Computed values

Crystal	Space group	Functional	Remark	Highest zone-center phonon [cm-1]
Sc2HfO5	Cmcm	DFT (r2SCAN)	without LO-TO splitting	748
GdTaO4	P21/c	DFT (r2SCAN)	without LO-TO splitting	864
Mg31Zn8GeO40	P4/m	DFT (r2SCAN)	without LO-TO splitting	626
Ca5Al6V4O24	I4_122	hybrid DFT (HSE06)	without LO-TO splitting	981